Computed values

triclinic GaAlLi2Te2Se2 in P1 by MS1 (remark: doubtful: it includes the strain energy of another functional's geometry) => energy of mixing from Li2AlGaTe4 and Li2AlGaSe4 in the Pc structure 16.48 meV/atom